r²SCAN run on La3Rh2Cu4 (C2/m, monoclinic) finished: number of electrons in occupied 3d states per Cu atom = 9.7, occupied Cu 3d band center relative to the Fermi level = -3.07 eV
r2SCAN+rVV10 run on C26H32Cd2N6O12 (P-1, triclinic) finished: number of electrons in occupied 2p states per N atom = 3.4, occupied N 2p band centre relative to the VBM = -4.27 eV, number of electrons in occupied 1s states per H atom = 0.6, occupied H 1s band centre relative to the VBM = -5.39 eV, number of electrons in occupied 4d states per Cd atom = 10, occupied Cd 4d band centre relative to the VBM = -5.94 eV